{"formula": "reaction HCl + Hf(OH)3(OAl(OH)2(H2O)) → Al(OH)3(H2O) + HfCl(OH)3 in aqueous solution", "case": "undissociated molecules at 1 mol/L in pure water, no explicit solvent", "xc": "ωB97M-V/SMD//B3LYP-D4", "remark": "checked against only a few measurements", "ΔG_rxn at 25 °C [kJ mol⁻¹]": -29.5, "electronic reaction energy ΔE [kJ mol⁻¹]": -14.1}
{"formula": "H2O2 + GeH2(SiH3)2 reaction yielding H2O + GeH(OH)(SiH3)2 in water", "case": "undissociated molecules at 1 mol/L in pure water, no explicit solvent", "xc": "LC-ωPBE-D3(BJ)/SMD//B3LYP-D4", "remark": "checked against only a few measurements", "ΔG_rxn at 25 °C [kJ mol⁻¹]": -346.3}
{"formula": "the aqueous reaction H3PO4 + Sn(OH)3(OGa(OH)2(H2O)) → P(O)(OH)2(OGa(OH)2(H2O)) + Sn(OH)4", "case": "undissociated molecules at 1 mol/L in pure water, no explicit solvent", "xc": "DLPNO-CCSD(T)/CBS//B3LYP-D4 plus ωB97M-V/SMD solvation", "remark": "checked against only a few measurements", "ΔG_rxn at 25 °C [kJ mol⁻¹]": -35.4}
{"formula": "HCl + GeH2(GeH3)2 reaction yielding GeH2Cl(GeH3) + GeH4 in water", "case": "undissociated molecules at 1 mol/L in pure water, no explicit solvent", "xc": "ωB97M-V/C-PCM//B3LYP-D4", "remark": "checked against only a few measurements", "ΔG_rxn at 25 °C [kJ mol⁻¹]": -38.0}
{"formula": "HF + GeH(OH)(GeH3)2 reaction yielding H2 + GeF(OH)(GeH3)2 in water", "case": "undissociated molecules at 1 mol/L in pure water, no explicit solvent", "xc": "DLPNO-CCSD(T)/CBS//B3LYP-D4 plus ωB97M-V/SMD solvation", "remark": "checked against only a few measurements; the continuum hydrates HF too weakly", "ΔG_rxn at 25 °C [kJ mol⁻¹]": -43.9}
{"formula": "[Si(OH)3(SiH2BH3)]⁻ + HF → [SiH3(BH3)]⁻ + SiF(OH)3 (in water)", "case": "undissociated molecules at 1 mol/L in pure water, no explicit solvent", "xc": "PBE0-D3(BJ)/SMD//B3LYP-D4", "remark": "ωB97M-V favors borates' fluorination far too much, to judge by measurements; the continuum hydrates HF too weakly; continuum solvation is poor at so high a charge", "ΔG_rxn at 25 °C [kJ mol⁻¹]": -139.9}
{"formula": "HF + Si(OH)2(GeH3)2 reaction yielding SiF(OH)2(GeH3) + GeH4 in water", "case": "undissociated molecules at 1 mol/L in pure water, no explicit solvent", "xc": "r²SCAN-D4/SMD//B3LYP-D4", "remark": "checked against only a few measurements; the continuum hydrates HF too weakly", "ΔG_rxn at 25 °C [kJ mol⁻¹]": -145.7}
{"formula": "H2O + GeH2F(GeH3) reaction yielding GeH4 + GeH2F(OH) in water", "case": "undissociated molecules at 1 mol/L in pure water, no explicit solvent", "xc": "ωB97M-V/C-PCM//B3LYP-D4", "remark": "checked against only a few measurements", "ΔG_rxn at 25 °C [kJ mol⁻¹]": -18.1}
{"formula": "HF + Si(OH)(GeH3)3 reaction yielding SiF(OH)(GeH3)2 + GeH4 in water", "case": "undissociated molecules at 1 mol/L in pure water, no explicit solvent", "xc": "r²SCAN-D4/SMD//B3LYP-D4", "remark": "checked against only a few measurements; the continuum hydrates HF too weakly", "ΔG_rxn at 25 °C [kJ mol⁻¹]": -116.3}
{"formula": "H2O + SiH2(OH)(SiH2OH) reaction yielding SiH2(OH)2 + SiH3(OH) in water", "case": "undissociated molecules at 1 mol/L in pure water, no explicit solvent", "xc": "r²SCAN-D4/SMD//B3LYP-D4", "remark": "checked against only a few measurements", "ΔG_rxn at 25 °C [kJ mol⁻¹]": -121.7}
{"formula": "CH3C(O)OOH + Si(OH)3(SiH2OH) reaction yielding CH3COOH + Si(OH)3(OSiH2OH) in water", "case": "undissociated molecules at 1 mol/L in pure water, no explicit solvent", "xc": "DLPNO-CCSD(T)/CBS//B3LYP-D4 plus ωB97M-V/SMD solvation", "remark": "checked against only a few measurements", "ΔG_rxn at 25 °C [kJ mol⁻¹]": -594.0}
{"formula": "the aqueous reaction H2O + In(OH)2(OIn(OH)2(H2O))(H2O) → In(OH)3(H2O) + In(OH)3(H2O)", "case": "undissociated molecules at 1 mol/L in pure water, no explicit solvent", "xc": "ωB97M-V/SMD//B3LYP-D4", "remark": "checked against only a few measurements", "ΔG_rxn at 25 °C [kJ mol⁻¹]": 30.0, "electronic reaction energy ΔE [kJ mol⁻¹]": 70.7}
{"formula": "[Si(OH)3(BH3)]⁻ + CH3C(O)OOH → [Si(OH)3(OBH3)]⁻ + CH3COOH (in water)", "case": "undissociated molecules at 1 mol/L in pure water, no explicit solvent", "xc": "ωB97M-V/C-PCM//B3LYP-D4", "remark": "checked against only a few measurements", "ΔG_rxn at 25 °C [kJ mol⁻¹]": -486.0}
{"formula": "HF + SiF2(CH2SiH3)2 reaction yielding SiH3(CH3) + SiF3(CH2SiH3) in water", "case": "undissociated molecules at 1 mol/L in pure water, no explicit solvent", "xc": "LC-ωPBE-D3(BJ)/SMD//B3LYP-D4", "remark": "checked against only a few measurements; the continuum hydrates HF too weakly", "ΔG_rxn at 25 °C [kJ mol⁻¹]": -112.1}
{"formula": "H2O + SiH(OH)(AsH2)(SiH3) reaction yielding Si(OH)2(AsH2)(SiH3) + H2 in water", "case": "undissociated molecules at 1 mol/L in pure water, no explicit solvent", "xc": "LC-ωPBE-D3(BJ)/SMD//B3LYP-D4", "remark": "checked against only a few measurements", "ΔG_rxn at 25 °C [kJ mol⁻¹]": -74.6}
{"formula": "the aqueous reaction Si(CH3)3(OCH2CH3) + H2O → CH3CH2OH + Si(OH)(CH3)3", "case": "undissociated molecules at 1 mol/L in pure water, no explicit solvent", "xc": "DLPNO-CCSD(T)/CBS//B3LYP-D4 plus ωB97M-V/SMD solvation", "remark": "checked against only a few measurements", "ΔG_rxn at 25 °C [kJ mol⁻¹]": -7.7}